InTi2C MAX phase, uniaxial strain ε = +0.75% along [11-20] | GGA-PBE | volume 15 Å^3/atom